Simulation summary

| Crystal | Symmetry | Case | Functional | Density of states within about 0.2 eV of the Fermi level [states/eV per atom] |
|---|---|---|---|---|
| La₄Sn₃Y | No. 140 | (101) facet, 11.1 Å film | r²SCAN | 1.005 |
| NNbZr | No. 129 | (101) facet, 9.1 Å film | HSE | 0.538 |